Computed values

## orthorhombic (Pca2_1) Hf0.5Zr0.5O2(001) ferroelectric capacitor with O-terminated IrO2(100) electrodes at zero bias, 8 cation planes thick, ordered alloy, rutile IrO2 strained to fit the film, abrupt single-domain model, polarization counted from cubic fluorite, with 1 O added for each outermost cation at its top interface, polarized away from the top interface, planes counted from the interface that the polarization points away from
r2SCAN+rVV10 results
remark: not checked against measurements; the film became distorted at an interface
Fermi-level density of states of cation layer 1: 0.030 per eV per cation
Fermi-level density of states of cation layer 2: 0.0024 per eV per cation
Fermi-level density of states of cation layer 3: 0.00026 per eV per cation
Fermi-level density of states of cation layer 4: 2.1e-05 per eV per cation
Fermi-level density of states of cation layer 5: 1.5e-05 per eV per cation
Fermi-level density of states of cation layer 6: 0.00015 per eV per cation

## orthorhombic (Pca2_1) Hf0.5Zr0.5O2(001) ferroelectric capacitor with Ti-terminated TiN(111) electrodes at zero bias, 8 cation planes thick, ordered alloy, rock-salt TiN strained to fit the film, single domain, polarization counted from cubic fluorite, with Ge in place of all the outermost cations at its top interface, polarized toward the top interface, planes counted from the interface that the polarization points away from
r2SCAN+rVV10 results
remark: not checked against measurements; an interface reacted
Fermi-level density of states of cation layer 1: 0.18 per eV per cation
Fermi-level density of states of cation layer 2: 0.0088 per eV per cation
Fermi-level density of states of cation layer 3: 0.00092 per eV per cation
Fermi-level density of states of cation layer 4: 7.3e-05 per eV per cation
Fermi-level density of states of cation layer 5: 5e-05 per eV per cation
Fermi-level density of states of cation layer 6: 0.00048 per eV per cation